First-principles data

Task: estimate the HSE06 on r2SCAN geometries result for an O atom (bonded to 4 In; 2.78 Å from the defect) at an O vacancy (charge +2; the missing O was bonded to 4 In; nearest metals In at 2.2 Å, In at 2.5 Å, In at 2.9 Å, In at 3.0 Å and In at 3.6 Å) in amorphous In2O3 (remark: such values missed their lab check; a learned potential made the glass; the sign means little, as η is near 1).
Answer: quadrupole coupling C_Q of ¹⁷O -2.77 MHz

Task: estimate the rev-vdW-DF2//r2SCAN+rVV10 result for adsorbed Cl2 on bare amorphous InGaZnO4 (coverage 0.86 per nm², reacted: split into Cl (on Zn) and Cl (on O and Zn), 1 Cl-Cl bond opened) (remark: not checked against measurements; one small patch, and a learned potential made the glass; other products may be lower).
Answer: reactive adsorption energy from the gas (negative if exothermic) -1.40 eV

Q: What does ωB97M-V/SMD//B3LYP-D4 give for the aqueous-phase scission of the Si-O linkage by OH⁻ in the Si(CH3)2(OH)-OSi(OH)3 cluster representing an organosilicate low-κ dielectric (with 3 extra explicit water molecules and 1 M etchant, via an associative route) (remark: this method missed its lab check)?
A: The electronic energy of the reactant complex relative to the separated reactants is -102.0 kJ/mol, the electronic energy of the first transition state relative to the separated reactants (Si-O forms) is -31.2 kJ/mol, the electronic energy of the intermediate relative to the separated reactants (adduct) is -47.8 kJ/mol, the electronic energy of the second transition state relative to the separated reactants (Si-O breaks) is -34.7 kJ/mol and the electronic energy of the product complex relative to the separated reactants is -86.9 kJ/mol.

Q: What does transition-state theory on HSE06-D3(BJ)//r2SCAN+rVV10 give for the etch step (*Ge)3GeH + H2(g) → (*Ge)2GeH2 + *GeH (H2 breaking the Ge-Ge back bond) on H-covered Ge(111) with one adatom bound to each topmost Ge (A_cell = 1.25 nm²) (remark: r2SCAN+rVV10 missed its lab check on barriers)?
A: The log10 of the rate of crossing the barrier in s⁻¹ (from the gas at 1 Torr, per free site, 25 °C) is -41.7, the log10 of the rate of crossing the barrier in s⁻¹ (from the gas at 1 Torr, per free site, 250 °C) is -21.8 and the log10 of the rate of crossing the barrier in s⁻¹ (from the gas at 1 Torr, per free site, 600 °C) is -11.2.

Task: estimate the ωB97X-D3(BJ) result for gaseous GeF(NH2)3⁺ (doublet, cation of: triaminofluorogermane).
Answer: Hirshfeld charge on the Ge atom 0.70 e, Hirshfeld charge on the F atom -0.19 e, least positive Hirshfeld charge on one amido ligand 0.04 e, most positive Hirshfeld charge on one amido ligand 0.23 e, Hirshfeld spin population on the Ge atom 0.01 and Hirshfeld spin population on the F atom 0.00

Task: estimate the ωB97M-V//PBE0-D3(BJ) result for the gas-phase reaction GaMe3 + NH3 → GaMe2(NH2) + CH4 (remark: not checked against measurements).
Answer: reaction enthalpy at 298 K -63.7 kJ/mol, Gibbs energy of reaction at 298 K and 1 bar -61 kJ/mol, Gibbs energy of reaction at 500 K and 1 bar -60 kJ/mol and Gibbs energy of reaction at 700 K and 1 bar -60 kJ/mol

Task: estimate the DFT-PBEsol result for interstitial H in diamond cubic Si [Fd-3m] (in the lowest form on its migration path) (remark: the same calculation in r2SCAN missed its lab check).
Answer: lowest principal value of the elastic dipole (positive if it expands the crystal) (charge -1, Fermi level at the valence band top) -1.7 eV, middle principal value of the elastic dipole (positive if it expands the crystal) (charge -1, Fermi level at the valence band top) 0.1 eV and highest principal value of the elastic dipole (positive if it expands the crystal) (charge -1, Fermi level at the valence band top) 0.1 eV

Q: What does DFT-r2SCAN give for an O atom (bonded to 1 In and 2 Ga at 1.79 to 2.12 Å) in amorphous 1:3:2 indium-gallium-zinc oxide (defect-free, melt-quenched sample 2) (remark: such values missed their lab check; a learned potential made the glass)?
A: The quadrupole coupling C_Q of ¹⁷O is 5.04 MHz and the field-gradient asymmetry η is 0.43.

Q: What does ωB97M-V//ωB97X-D3(BJ) give for the gas-phase dissociation Sn(OAc)2⁻ (rearranged) → Sn(OAc) + OAc⁻ (remark: not checked against measurements)?
A: The dissociation energy at 0 K is 1.70 eV.

Q: What does ωB97X-D3(BJ) give for the product complex of the gas-phase silylation Co(acac)2 + SiH4 → Co(SiH3)(acac) + Hacac (quartet; Hacac: acetylacetone (enol), acac: acetylacetonate)?
A: The Co-O distance (bond that the reaction breaks) is 2.09 Å, the Co-O Mayer bond order (bond that the reaction breaks) is 0.26, the H-Si distance (bond that the reaction breaks) is 4.96 Å, the H-Si Mayer bond order (bond that the reaction breaks) is 0.00, the Co-Si distance (bond that the reaction forms) is 2.40 Å and the Co-Si Mayer bond order (bond that the reaction forms) is 0.91.

Task: estimate the PBE0-D3(BJ) result for the gas-phase reaction SnH → Sn + H (remark: spin-orbit coupling is treated only roughly).
Answer: Sn-H distance to the leaving ligand in the reactant 1.779 Å, total Wiberg-Mayer bond order to the leaving ligand 0.98, relaxed force constant of the bond that breaks 173 N/m, Bader charge on the leaving ligand in the reactant -0.43 e and electronic dissociation energy to unrelaxed fragments 253 kJ/mol

Task: estimate the rev-vdW-DF2 result for SiBrN(CH3)2 adsorbate on the silicon-terminated (111) face of TiSi2 in the C54 structure.
Answer: shortest bond from adsorbate N to surface Si 2.06 Å, shortest bond from adsorbate Si to surface Ti 2.43 Å, shortest bond from adsorbate Si to surface Si 2.49 Å, C-N bond length within the adsorbate 1.48 Å, N-Si bond length within the adsorbate 1.86 Å and Si-Br bond length within the adsorbate 2.27 Å

Task: estimate the r2SCAN+rVV10//rev-vdW-DF2 result for CdCl2-type CoCl2 [R-3m] (remark: not checked against measurements; open d shells are described poorly without a U).
Answer: harmonic free energy of formation at 200 °C (from solid Co and Cl2 gas at 1 bar) -0.853 eV/atom, harmonic free energy of formation at 300 °C (from solid Co and Cl2 gas at 1 bar) -0.804 eV/atom and harmonic free energy of formation at 400 °C (from solid Co and Cl2 gas at 1 bar) -0.756 eV/atom

Task: estimate the RPBE//r2SCAN+rVV10 result for the reaction O-Zr(C5H5)(NMe2)2* + O3 → O-Zr(NMe2)2(C5H5O3)* (oxidant's insertion; following O-H* + ZrCp(NMe2)3 → O-Zr(C5H5)(NMe2)2* + HNMe2; the grafted Zr is bonded to one O of the surface) on α-cristobalite SiO2(101) with 4.9 single silanols per nm² (1.63 nm² cell) (remark: not checked against measurements; an electron probably moves on adsorption; one determinant describes ozone poorly; the surface has already gained unpaired spins).
Answer: activation barrier (from the adsorbed state) 0.75 eV

Task: estimate the DFT-HSE06 result for N on O's site next to N on O's site in rutile SnO2 [P42/mnm] (in its lowest form at each charge) (remark: its two charges lie on unlike sites or axes; not checked against measurements).
Answer: transition level above valence band (+2/0) 1.97 eV, pressure coefficient of the transition level's height above the valence band (+2/0) 0 meV/GPa and pressure coefficient of the transition level's depth below the conduction band (+2/0) 55 meV/GPa

Q: What does PBE0-D3(BJ)/SMD//B3LYP-D4 give for the aqueous-phase reaction of OH⁻ with the hydrogen-terminated Si10 cage that cleaves the SiH-Si bond at a corner representing the (111) surface (direct mechanism with no adduct intermediate, 3 additional explicit waters, etchant concentration 1 mol/L) (remark: this method missed its lab check)?
A: The Gibbs energy barrier at 25 °C (largest rise from the reactants or any minimum reached first) is 69.2 kJ/mol and the log10 of the Eyring rate per bond in s⁻¹ (25 °C, 1 mol/L of etchant) is 0.7.